First-principles data

According to r²SCAN, Hf2B3 (Cmcm) has a calculated band gap of 0.00 eV.

According to G0W0 with spin-orbit coupling, Ba3TiO5 (R3c) has a calculated band gap of 4.98 eV.

At the r²SCAN level, monoclinic Li3Zn2Be8B3O16 (Pc) shows a calculated band gap of 5.73 eV.

At the HSE06 level, α-quartz silicon dioxide shows a calculated band gap of 7.78 eV. When it is measured, the band gap is 8.9 eV (α-quartz).

At the r²SCAN level, Ti4Be2O (Fd-3m) shows a calculated band gap of 0.00 eV.

According to r2SCAN+rVV10, Nb3N2 (P63/mmc) has a calculated band gap of 0.00 eV.

According to G0W0 with spin-orbit coupling, tetragonal ZnGa6GeP8 (P-42m) has a calculated band gap of 1.81 eV.

According to DD-r2SCANH with spin-orbit coupling, tetragonal ordered BeTe0.5Se0.5 (I-42d) has a calculated band gap of 3.19 eV.